Formula & Space group & System & Functional & Result \\
\hline
P2S & P21/m & - & HSE06+D3(BJ) & calculated band-gap energy 0.87 eV \\
Y$_2$ZnAl & P4/mmm & - & PET-OMAD-S (machine-learned potential) & enthalpy of formation -0.41 eV per atom \\
Cu$_2$MnSiSe$_4$ & I$\bar{4}$2m & biaxially strained by +1.6% in the (001) plane, cell otherwise fixed & r²SCAN+rVV10 & maximum site-projected spin moment 4.451 μ_B; E$_{strain}$ 5.223 meV/atom; half-trace of the in-plane stress tensor (compression negative) 2.369 GPa \\
Al$_3$InAs$_4$ & P$\bar{4}$3m & 3 GPa & BLYP & calculated band-gap energy 1.17 eV \\